First-principles data

Zn2OTe (P2_1); r2SCAN+rVV10; volume: 20 Å³/atom
Nb2O3 (Pbcn), without spin polarization; r2SCAN meta-GGA; formation energy: -2.6 eV/atom
FeCoRhSbAs4 (Cmc2_1); r2SCAN+rVV10; formation energy: -0.2 eV/atom
Ca2MgZnAs2Cl2 (P3m1); HSE06 hybrid DFT; net magnetic moment: 0.0 μB/atom
Fe2SiO3Se (I4/mmm); r2SCAN+rVV10; calculated least direct gap: 1.02 eV
Ca4NiIr3O14 (R-3m); r2SCAN meta-GGA; density: 6.53 g/cm³; energy above competing phases: 20 meV/atom; cohesive energy: 5.14 eV/atom; states at Fermi level: 0.41 per eV per atom
AuNbN2 (R-3m); r2SCAN meta-GGA; bulk modulus: 210 GPa
CrTi3Se6S2 (R-3m); r2SCAN+rVV10 (remark: the magnetic order is undecided); largest atomic moment: 2.71 μB; magnetisation: 0.00 T; size of the spin polarisation at Fermi level: 0.00 %; lead of parallel spins over the best other order: -14 meV per magnetic atom